Calculated properties

[rev-vdW-DF2] Rb₂LiIrBr₆ [P-3m1], (11-20) biaxial strain, ε = -1.2%: energy relative to the unstrained cell = 0.999 meV/atom, mean in-plane stress, positive in tension = -0.414 GPa
[DFT (PBEsol)] Li₂HgSiSe₂Te₂ [Fmm2], shear strain of +3.6% between the [010] and [100] directions: energy relative to the unstrained cell = 0.871 meV/atom, shear stress = 0.293 GPa
[PET-MAD-S 1.6 (machine-learned potential)] Fr2AgGaF6 [Fm-3m], -1.5% biaxial strain in the (111) plane: energy relative to the unstrained cell = 1.425 meV/atom, mean in-plane stress, positive in tension = -1.024 GPa
[r2SCAN+D3(BJ)] In4N3As [P3m1], -3.6% uniaxial strain along [0001] (remark: doubtful): energy relative to the unstrained cell = 10.59 meV/atom